First-principles data

Q: What does MS2 give for a neutral O vacancy (V(O)) (next to 1 Sc, 1 Ta and 1 Y) in monoclinic O₈ScTa₂Y [P2, no. 3] (supercell of 24 atoms)?
A: The calculated widest gap near the Fermi level is 2.981 eV and the calculated gap between filled and empty levels is 1.072 eV.